Simulation summary

| Compound | Symmetry | Case | Functional | Remark | Result |
|---|---|---|---|---|---|
| pristine Mo(110) | - | band of the umbrella of CH3 bonded to Al and Mo (one mode per cell) at the reacting site after the step AlMe3 → AlMe2* + Me*, 1.1 nm² surface cell | GGA-PBEsol | such values missed their lab check in r2SCAN+rVV10; the product may have lower forms | ω_harm 1190 cm⁻¹ |
| amorphous SiO₂ surface carrying 4.1 × 10¹⁴ OH/cm² | - | band of the N-C stretch of CH3 bonded to N (mixed with the N-C stretch of CH2 bonded to C and N; the highest in wavenumber of 3 such; one mode per cell) at the reacting site after the step O-H* + Hf(NEtMe)4 → O-Hf(NEtMe)3* + HNEtMe, 1.5 nm² surface cell | r²SCAN+rVV10 | such values missed their lab check in r2SCAN+rVV10; one small patch, and a learned potential made the glass; the product may have lower forms | ω_harm 1177 cm⁻¹ |
| otherwise H-covered Si(001)-2×1 | - | band of the symmetric Si-H stretch of SiH3 bonded to Si (one mode per cell) at the reacting site after the step SiH3CH3(g) → SiH3* + CH3* (at the two atoms of one dimer (bare Si and bare Si)), 2.4 nm² cell | r²SCAN+rVV10 | the product may have lower forms | ω_harm 2191 cm⁻¹; anharmonic frequency (Morse estimate) 2113 cm⁻¹; harmonic wavenumber ν̃ of the deuterated analogue (D instead of H) 1559 cm⁻¹ |
| θ-Al2O3 | C2/m | Hf on Al's site next to interstitial H, charge -1, Cs symmetry, local vibrational mode: the 3rd highest of 3 | HSE06 at r²SCAN's lattice | - | harmonic wavenumber for a supercell of 100 lattice sites with single-k-point sampling 1314 cm⁻¹ |
| amorphous InGaZnO4 with 6.9 OH per nm² | - | band of the O-H stretch of hydrogen-bonded OH bonded to Ga and In (one mode per cell) at the reacting site after the step O-GaMe2* + H2O → O-GaMe(OH)* + CH4 (earlier: GaMe3 binds at O-H and loses Me as CH4), 1.2 nm² cell | rev-vdW-DF2 | such values missed their lab check in r2SCAN+rVV10; one small patch, and a learned potential made the glass; the product may have lower forms | ω_harm 3306 cm⁻¹ |
| wurtzite gallium nitride | - | pair made of F in an interstitial position and Be replacing Ga, charge 0, C1 symmetry, local vibrational mode: the highest of 5 | PBEsol at r²SCAN's lattice | may lie within the host's longitudinal optical band | harmonic vibrational wavenumber 743 cm⁻¹ |
| Ge(100)-(2×1), with one SH and one H on each dimer, and every SH on the same side of the row | - | band of the bend of SH bonded to Ge and Hf (the higher in wavenumber of 2 such; one mode per cell) at the reacting site after the step S-H* + HfCl4 → S-HfCl3* + HCl, 1.3 nm² cell | r²SCAN+rVV10 | the product may have lower forms | ω_harm 708 cm⁻¹; harmonic wavenumber ν̃ of the deuterated analogue (D instead of H) 512 cm⁻¹ |
| monoclinic hafnia | - | pair made of La replacing Hf and C replacing O, charge +3, at a 3-fold site of O, C1 symmetry, local vibrational mode: the highest of 3, mainly a stretch of O-C | r²SCAN | its lab check passed, but had no case like this | harmonic vibrational wavenumber 1322 cm⁻¹; vibrational frequency in the harmonic approximation with the defect's C labelled as ¹³C rather than ¹²C 1291 cm⁻¹; harmonic vibrational frequency with ¹⁸O substituted for ¹⁶O at an O site 1.30 Å from the defect C atom 1297 cm⁻¹ |
| cubic aluminum arsenide | - | pair made of H in an interstitial position and an Al-site vacancy, charge -2, C3v symmetry, local vibrational mode: the 2nd highest of 2, a bend or wag of H across its bond to As, 2-fold degenerate | r²SCAN | - | harmonic vibrational wavenumber 532 cm⁻¹; harmonic wavenumber for a supercell of 64 lattice sites with single-k-point sampling 517 cm⁻¹ |
| bare Ru(0001) | - | band of the umbrella of CH3 bonded to C (4 modes per cell) at the reacting site after the step SiH3(NiPr2) → SiH3* + NiPr2*, 1.0 nm² cell | rev-vdW-DF2 | such values missed their lab check in r2SCAN+rVV10; the product may have lower forms | mean harmonic wavenumber weighted by IR intensity 1339 cm⁻¹ |
| zincblende boron arsenide | - | pair made of C replacing As and C replacing As, charge 0, Cs symmetry, local vibrational mode: the 3rd highest of 12 found about its light atoms | RPBE at r²SCAN's lattice | the structure may be metastable in r2SCAN; further local modes may be missing | harmonic wavenumber for a supercell of 64 lattice sites with single-k-point sampling 904 cm⁻¹ |
| zinc-blende GaAs | F-43m | N on As's site next to a vacancy of As, charge +3, Cs symmetry, local vibrational mode: the 3rd highest of 3 | PBEsol at r²SCAN's lattice | - | harmonic wavenumber for a supercell of 64 lattice sites with single-k-point sampling 388 cm⁻¹ |
| bixbyite indium(III) oxide | - | pair made of Ti replacing In and N replacing O, charge 0, C1 symmetry, local vibrational mode: the 2nd highest of 3, mostly of atoms other than the defect's N, in a phonon gap | PBEsol at r²SCAN's lattice | its lab check passed, but had no case like this; the structure may be metastable in r2SCAN | harmonic vibrational wavenumber 268 cm⁻¹ |
| β-Si₃N₄(0001) with surface densities of 6.0 nm⁻² for NH₂ and 6.0 nm⁻² for NH | - | band of the antisymmetric Hf-N stretch of N bonded to two C and Hf (mixed with the rock of CH3 bonded to N; one mode per cell) at the reacting site after the step N-H* + Hf(NMe2)4 → N-Hf(NMe2)3* + HNMe2, 1.5 nm² surface cell | r²SCAN+rVV10 | such values missed their lab check in r2SCAN+rVV10; the product may have lower forms; less sure, as it couples to atoms that were held | ω_harm 521 cm⁻¹; harmonic wavenumber ν̃ of the deuterated analogue (D instead of H) 454 cm⁻¹ |
| zincblende SiGe | F4̄3m | pair made of P replacing Si and B replacing Ge, an ordered alloy, charge 0, C3v symmetry, local vibrational mode: the 3rd highest of 5, 2-fold degenerate, in a phonon gap | r²SCAN | its lab check passed, but had no case like this | harmonic vibrational wavenumber 326 cm⁻¹; harmonic wavenumber for a supercell of 64 lattice sites with single-k-point sampling 329 cm⁻¹ |
| β-silicon carbide | - | pair made of P replacing Si and a C-on-Si antisite defect, 3C polytype, charge +1, Cs symmetry, local vibrational mode: the 2nd highest of 6, mostly of atoms other than the defect's C and P, in a phonon gap | r²SCAN | its lab check passed, but had no case like this | harmonic vibrational wavenumber 717 cm⁻¹; vibrational frequency in the harmonic approximation with the defect's C labelled as ¹³C rather than ¹²C 716 cm⁻¹ |
| pristine Ir(111) | - | band of the rock of CH3 bonded to Si (the 3rd highest in wavenumber of 3 such; one mode per cell) at the reacting site after the step SiMe3* → SiMe2* + Me* (earlier: SiMe3(NMe2) dissociates at its bond to NMe2), 1.0 nm² surface cell | r²SCAN+rVV10 | such values missed their lab check in r2SCAN+rVV10; the product may have lower forms | ω_harm 695 cm⁻¹; harmonic wavenumber ν̃ of the deuterated analogue (D instead of H) 527 cm⁻¹ |
| AlN(10-10), with one NH2 on each top Al and one H on each top N | - | band of the Si-N stretch of NH bonded to Al and Si (mixed with the skeletal bend at Si bonded to three C and N; one mode per cell) at the reacting site after the step N-H* + SiMe3(NMe2) → N-SiMe3* + HNMe2, 0.9 nm² cell | rev-vdW-DF2 | the product may have lower forms | ω_harm 901 cm⁻¹ |
| anatase TiO₂(001) covered with terminal (on-top) OH at 4.7 per nm² | - | band of the bend of OH bonded to Ti (mixed with the Ti-O stretch of OH bonded to Ti; the 2nd highest in wavenumber of 4 such; 2 modes per cell), 1.3 nm² surface cell | GGA-PBEsol | such values missed their lab check in r2SCAN+rVV10; the real surface's full reconstruction is left out | mean harmonic wavenumber weighted by IR intensity 934 cm⁻¹ |